Sn substituting for Pd in TaPd2 (Immm) (1 out of 18) was studied in r²SCAN+rVV10, where its N(E) within ~0.4 eV of E_F equals 0.502 states/eV per atom. Sc4InC2S (P-6m2) was studied in PET-OMat-S (machine-learned potential), where its wavenumber of the lowest-lying optical phonon at the Brillouin zone centre (negative if imaginary) equals 57.67 cm-1. The (11-20) face of PbSn2S3 (P-3m1) (4.1 Å slab) was studied in DFT-PBEsol, where its average nearest-neighbor distance equals 2.626 Å, its slab thickness between the outermost nuclei equals 2.152 Å and its smallest interatomic separation equals 2.607 Å. Within PBEsol+DMFT, Fe substituting for Ir (site 2 of 2) in VCrIr6 (P-6m2) (1 in 18) is found to have a largest long-lived d-shell local moment in the paramagnetic state of 0.430 μB and a max. instantaneous d moment of 2.065 μB. LaYNiCu (Amm2) was studied in MACE-MPA-0 (machine-learned potential) (remark: without LO-TO splitting), where its highest-frequency Γ mode without LO–TO splitting equals 145 cm-1. LiLuTe2 (R-3m) was studied in DFT (LDA), where its electron effective mass m* equals 0.37 m₀. A neutral Mg vacancy (site 2 of 2) in Mg3Y2Si3N8 (Pm) (supercell size: 32 atoms) was studied in DFT (LDA), where its total spin magnetic moment of the cell equals 2 μB and its maximum local spin moment equals 0.739 μB. BaFeRhAs2 (I-4m2) was studied in DFT-PBEsol, where its elastic stiffness constant C33 equals 103.6 GPa, its elastic stiffness constant C44 equals 41.76 GPa, its polycrystalline Poisson's ratio ν (Hill average) equals 0.270, its aggregate compressional wave velocity V_P equals 4.460 km/s, its aggregate shear-wave velocity V_S equals 2.505 km/s and its Debye temperature from elastic wave velocities equals 306.4 K. The (100) face of ordered PbSe0.5Te0.5 (Pmn21) (6.8 Å slab) was studied in TM, where its ionisation energy equals 4.62 eV. A neutral In antisite on the Sb site (site 1 of 2) in ordered InP0.5Sb0.5 (P1) (supercell size: 32 atoms) was studied in r²SCAN+D3(BJ)-ATM, where its calculated occupied-unoccupied gap equals 0.090 eV. Within DFT-PBEsol, Y2HfN3 (I4/mmm) is found to have a wavenumber of the lowest-lying optical phonon at the Brillouin zone centre (negative if imaginary) of 143.5 cm-1. Within hybrid DFT (HSE06), Ag substituting for Mg (next to 4 Se) in ordered Mg0.5Cd0.5S0.5Se0.5 (P3m1) (1 out of 8) is found to have a calculated maximum bandgap in the neighbourhood of the Fermi energy of 1.861 eV, a calculated occupied-unoccupied gap of 0.000 eV and a maximum local spin moment of 0.174 μB.